Simulation summary

Zn₂InAl₃O₈ in Cm, #8 by PBEsol -> electron effective mass 0.29 m₀